First-principles data

* non-crystalline SiO2, reaction Si-O + HBr → Si-Br + H-O of one molecule with one Si-O bond, attack on the Si of an SiO4 unit at one 1.63 Å bond chosen for a low saddle point, leaving O shared by 2 Si with a bridging angle of 122°: rev-vdW-DF2 on r²SCAN+rVV10 geometries (remark: barely checked against measurements; a learned potential made the glass; probably about 0.2 eV too low, to judge by coupled cluster on molecules) transition-state energy (relative to the free gas and the empty glass) 0.67 eV, activation barrier (from the molecule's lowest state beside the bond) 1.17 eV
* amorphous InGaZnO4 with 6.9 OH per nm², surface Ga atom (bonded to 4 O, and to N of the adsorbate; 2.3 Å below the adsorbate-free surface's top heavy atom) beside intact adsorbed HNMe2, coverage 0.86 per nm²: r²SCAN+rVV10 (remark: one small patch, and a learned potential made the glass; the surface is metastable, as it has a lower form) shortest bond length Ga-O 1.86 Å, longest bond length Ga-O 1.99 Å, bond length Ga-N (to the adsorbate) 2.18 Å
* the reaction C2H2* + O* → CHC* + OH* on Cu(111): harmonic transition-state theory on RPBE//rev-vdW-DF2 log10 of the forward rate constant in s⁻¹ (200 °C, per site at unit coverages) 2.8, log10 of the forward rate constant in s⁻¹ (300 °C, per site at unit coverages) 4.7, log10 of the forward rate constant in s⁻¹ (400 °C, per site at unit coverages) 6.1, log10 of the backward rate constant in s⁻¹ (300 °C, per site at unit coverages) 4.7
* fluorinated MgO(111), with 13.1 bridging F per nm², O atom (bonded to O and 3 Mg of the surface) of adsorbed atomic O, coverage 1.09 × 10¹⁴ cm⁻²: r²SCAN on r²SCAN+rVV10 geometries (remark: a bond of the surface opens) Bader charge of O (ground state) -0.84 e, Bader charge of O (with the core hole, counting its charge) -0.47 e, adsorbate's gain of Bader electrons with the core hole (which overstates the charge transfer) 0.63
* N-decorated O vacancy near the interface of amorphous Al2O3 on amorphous InGaZnO4, in the amorphous Al2O3, 1.4 Å away from interface 2: HISS (remark: one site in one model; a metastable level in HSE06; the same calculation in HSE06 missed its lab check) transition level above valence band of amorphous InGaZnO4 (+2/+1) 1.84 eV, transition level above valence band of amorphous InGaZnO4 (+1/0) 1.04 eV
* a regular Ga atom (as a self-trapping site) near the interface of amorphous SiO2 on amorphous InGaZnO4 (model 2), 6.1 Å into the amorphous InGaZnO4 from interface 2, at a site bonded to 4 O: HSE (remark: one site in one model; shallow levels aren't counted) stable charge across the gap of amorphous InGaZnO4 0.00 e
* polar orthorhombic (Pca21) ZrO2 with Ba on 3.12% of the cation sites and compensating vacancies on 1.56% of the O sites, (001)-oriented film at -3% biaxial strain, single Zr31BaO63 special quasirandom structure: r²SCAN+rVV10 (remark: not checked against measurements) mean static permittivity (at fixed strain) 23.3, static permittivity normal to the film (at fixed strain) 27.3, mean optical permittivity 5.06, static permittivity along the long axis a (at fixed strain) 19.8, static permittivity along b (at fixed strain) 22.8, static permittivity along the polar axis c (at fixed strain) 27.3
* amorphous oxide of In and Ga in the atomic ratio 1:2, O atom (bonded to 3 Ga; 3.10 Å from the defect) at an O vacancy (charge +2; the missing O was bonded to 1 In and 2 Ga; nearest metals Ga at 1.7 Å, Ga at 1.9 Å, In at 2.2 Å, In at 3.2 Å and Ga at 3.5 Å): r²SCAN (remark: such values missed their lab check; a learned potential made the glass) quadrupole coupling C_Q of ¹⁷O 5.82 MHz, field-gradient asymmetry η 0.41
* isolated system of one neutral selenium atom and one neutral silver atom, lowest state found, referenced to the free atoms: scalar-relativistic PBE0 (remark: not checked against measurements) interaction energy (1.3 Å apart) 42.98 eV, interaction energy (1.4 Å apart) 26.79 eV, interaction energy (1.5 Å apart) 16.38 eV, interaction energy (1.6 Å apart) 9.603 eV, interaction energy (1.8 Å apart) 2.282 eV, interaction energy (2 Å apart) -0.757 eV
* a-HfO2 functionalized with OH at 6.7 groups/nm², surface O atom (bonded to O and 3 Hf; 4.6 Å below the adsorbate-free surface's top heavy atom; one of 2 alike) beside reacted XeF2 (split into Xe (with no bond to the surface) and 2 × F (on Hf)), coverage 0.84 × 10¹⁴ cm⁻²: r²SCAN ΔSCF on r²SCAN+rVV10 geometries (remark: its lab check passed, but had no case like this; one small patch, and a learned potential made the glass; other products may be lower) initial-state part of the O 1s shift (relative to the substrate's own line) 2.39 eV
* N at the Σ5 (001) twist grain boundary in fcc Rh, most stable site, one solute atom per 0.72 nm²: r²SCAN shortest N-Rh distance from the solute 1.95 Å, Bader charge of the N solute -0.87 e, Voronoi volume of the N solute 9.1 Å³
* otherwise H-covered Si(001) with a (2×1) reconstruction, reaction BH2* + H* → BH* + H2(g) (elimination from an adsorbed fragment; the group's H leaves with the other site's H) at the two atoms of one dimer (Ge-BH2 and Ge-H), 2.36 nm² simulation cell: RPBE//r²SCAN+rVV10 (remark: not checked against measurements; other bonds change too; the surface rearranged as it relaxed) desorption energy of the gaseous product -0.01 eV
* clean (110) facet of W, reaction Hf(NO3)4 → HfN4O12* (with its ring open) at a full inhibitor layer of acetylacetone (enol) (bound by Hacac → C5H7O2* + ½ H2; 2.7 per nm²), less one molecule per cell,, 1.48 nm² periodic slab model: rev-vdW-DF2//r²SCAN+rVV10 (remark: not checked against measurements; its electronic state is in doubt; other bonds change too) reaction energy (from the separated reactants to the adsorbed products) -16.42 eV
* rock-salt MgO with 2 Be for Mg in 16 formula units, lowest arrangement found, stress-free: HSE06 on r²SCAN+rVV10 geometries (remark: not checked against measurements) energy relative to 0.875 rock-salt MgO + 0.125 wurtzite BeO 181.1 meV per formula unit
* In6 cluster adsorbed on graphene, most stable of the structures adsorbed flat: r²SCAN+rVV10 shortest In-In distance within the cluster 2.82 Å, shortest distance to a surface C atom 3.55 Å, net Bader charge on the cluster 0.19 e, net Hirshfeld spin moment on the cluster 0.0 μB, adhesion energy against the free cluster frozen in this shape (positive if bound) 0.98 eV
* single Ti atom adsorbed on a suspended 2H-MoTe2 monolayer: HSE (remark: the same atoms are lower as another defect; such values missed their lab check) transition level above valence band (+2/+1) 0.11 eV, transition level below conduction band (+2/+1) 1.46 eV, transition level relative to the vacuum level (+2/+1) -5.11 eV, transition level above valence band (+1/0) 0.92 eV, transition level below conduction band (+1/0) 0.65 eV, transition level relative to the vacuum level (+1/0) -4.30 eV
* alpha-Si3N4, substitutional Hf on the Si site, substitutional on Wyckoff letter c (multiplicity 6), nitrogen coordination number 4, mean neighbour distance 1.74 Å: HSE (remark: spin-orbit coupling matters here, and is left out; less sure for a partly filled d or f shell; a charge may not be stable; the carriers may be the host's own; the host's gap may be too narrow) transition level above valence band (-1/-2) 5.49 eV, transition level below conduction band (-1/-2) 0.64 eV, transition level above valence band (-2/-3) 5.56 eV, transition level below conduction band (-2/-3) 0.57 eV, transition level above valence band (-3/-4) 5.64 eV, transition level below conduction band (-3/-4) 0.49 eV
* amorphous SiOₓ with x = 1.5 (modelled as Si44O66), reaction Si-O + H2O → Si-OH + H-O of one molecule with one Si-O bond, at one 1.64 Å bond picked as typical, with the attacked Si bonded to 4 O, and the leaving O to 2 Si at an angle of 124° to the bond: r²SCAN+rVV10 (remark: not checked against measurements; the glass is a bond-switching model) energy of the molecule beside the bond before it reacts (relative to the free gas and the empty glass) -0.64 eV
* anatase TiO2 with 2 Bi for Ti and 1 O vacancy in 16 formula units, lowest arrangement found, stress-free, space group P-1, the ideal anatase cell's axes a ≤ b, single domain at 0 K and fixed strain: DFT-LDA (remark: the same calculation in r2SCAN+rVV10 missed its lab check; the anatase cell is partly reconstructed) permittivity between fields of ±1 MV/cm (along b) 55.4, polarization induced by 1 MV/cm (along b) 4.82 μC/cm², energy density stored at 1 MV/cm (along b) 2.64 J/cm³
* gas-phase dissociative ionization e⁻ + TaCl4(NEt2) → TaCl3(NEt2) + Cl⁺ + 2 e⁻: B2GP-PLYP-D3(BJ)//ωB97X-D3(BJ) (remark: not checked against measurements) thermochemical threshold energy at 0 K 16.79 eV
* polar orthorhombic (Pca21) ZrO2 with Cr on 12.5% of the cation sites and compensating vacancies on 3.12% of the O sites, stress-free, one SQS (Zr28Cr4O62), homogeneous switching, polar layers become spacers and spacers become polar: DFT-LDA (remark: the same calculation in r2SCAN+rVV10 missed its lab check; real films switch at far lower fields) intrinsic coercive field from the path's steepest slope (forward) 14.2 MV/cm, intrinsic coercive field from the path's steepest slope (backward) 8.4 MV/cm
* AlCl2F(ads) → AlClF(ads) + Cl(ads) on Al-terminated Al3Ta(110): RPBE//rev-vdW-DF2 (remark: this method puts whole depositions too far uphill) reaction energy (each species adsorbed separately) 0.48 eV
* rutile-phase TiO2 containing 2 Bi in place of Ti and 1 vacant O site per 12 formula units, most stable of the configurations considered, sp. gr. P1, a ≤ b (ideal rutile axes), single domain at 0 K, cell fixed at its stress-free shape and volume: DFT-LDA (remark: the same calculation in r2SCAN+rVV10 missed its lab check; the rutile cell is partly reconstructed; the rutile cell can't hold a distortion that may lower it; functionals disagree on whether it's polar; the cell is polar, so this may be a frozen ferroelectric's response; undoped rutile TiO2 comes out much too soft) permittivity between fields of ±1 MV/cm (along b) 53.5, polarization induced by 1 MV/cm (along b, in the stiffer sense) 4.50 μC/cm², energy density stored at 1 MV/cm (along b, in the stiffer sense) 2.23 J/cm³, polarization induced by 1 MV/cm (along b, in the softer sense) 4.80 μC/cm², energy density stored at 1 MV/cm (along b, in the softer sense) 2.44 J/cm³
* gaseous GeF(OH), name: fluoro(hydroxo)germanium: ωB97M-V//ωB97X-D3(BJ) ground-state spin multiplicity 1
* amorphous oxide of In and Ga in the atomic ratio 3:1, In atom (bonded to 5 O; 3.69 Å from the defect) at an O vacancy (charge +2; the missing O was bonded to 2 In and 2 Ga; nearest metals In at 2.2 Å, Ga at 2.4 Å, In at 2.5 Å, Ga at 2.6 Å and Ga at 3.4 Å): r²SCAN (remark: such values missed their lab check, which had only other elements; a learned potential made the glass; includes a lasting rearrangement of the glass; the sign means little, as η is near 1) quadrupole coupling C_Q of ¹¹⁵In 183 MHz, field-gradient asymmetry η 0.90
* Sc impurity at the Sigma 3 (111) symmetric tilt boundary about [1-10] in bcc Mo, one impurity atom per 0.69 nm²: r²SCAN (remark: this method missed its lab check) segregation energy from a substitutional site in bulk Mo (negative if bound) (most stable site) -0.45 eV
* amorphous mixed oxide of indium, gallium and zinc in the atomic proportions 2:1:1, O atom (neighbours Ga at 1.89 Å (which has 4 O), Zn at 2.02 Å (4 O), In at 2.27 Å (6 O), In at 2.35 Å (6 O)), quenched structure 6, no defects: r²SCAN ΔSCF (remark: not checked against measurements; a learned potential made the glass) core-level O 1s binding-energy shift (relative to its element's mean in the defect-free film) 0.01 eV
* Mo2N (I41/amd), free-standing 0.43 nm thick (100) film, 2 atomic layers, 300 K, current along [010]: RPBE on rescaled r²SCAN geometries (remark: not checked against measurements) ballistic conductance per width 6.82 G₀/nm, ballistic conductance per cross-sectional area 1.23 ×10¹⁵ S/m², ratio to the bulk's ballistic conductance per area 1.34, ratio to the bulk's conductivity (at the same constant relaxation time) 1.23
* amorphous In-Ga-Zn oxide (In:Ga:Zn = 1:2:1), In atom (bonded to 4 O and 1 H; to 5 O without the defect; 1.91 Å from the defect) at an O vacancy holding two H (charge 0; as two H on metals; the missing O was bonded to 1 In, 2 Ga and 1 Zn; nearest metals Ga at 1.8 Å, Ga at 2.1 Å, In at 2.1 Å, Zn at 2.6 Å and Zn at 3.6 Å): r²SCAN (remark: not checked against measurements; a learned potential made the glass; with the core hole its sign may differ) initial-state In 1s binding-energy shift (relative to its element's mean in the defect-free film) 0.16 eV, initial-state In 1s binding-energy shift (relative to the same atom without the defect) 0.55 eV
* hydrogen interstitial defect in a-Ga-Zn-O, Ga/Zn = 2/1, structure 7, 168 atoms per cell, EF = EC, μ = ½E(H2): r²SCAN (remark: a learned potential made the glass; the activation energy is too high, to judge by measurements) lowest formation energy plus long-range migration barrier (charge +1) 0.68 eV
* gas-phase dissociation SnEt2Cl⁺ → SnEt2⁺ + Cl: ωB97M-V//ωB97X-D3(BJ) (remark: not checked against measurements) dissociation energy at 0 K 3.71 eV
* HexSH adsorbed on Si(100)-(2×1), with one Cl on each dimer atom, intact molecule, surface coverage 0.85 nm^-2: rev-vdW-DF2//r²SCAN+rVV10 (remark: not checked against measurements) adsorption energy (negative if bound) -0.44 eV